Computed values

K2NaRbAg2Bi2 (#6) by HSE06 → theoretical energy gap 1.06 eV
ZrSnO4 (#119), +0.8% biaxial strain in the (001) plane by B3PW91 → theoretical energy gap 5.10 eV
BaSrH3Br (C2/m) by HSE06 → theoretical energy gap 2.99 eV
SnSi5C6 (#156), -0.8% biaxial strain in the (0001) plane by PBEsol → theoretical energy gap 0.57 eV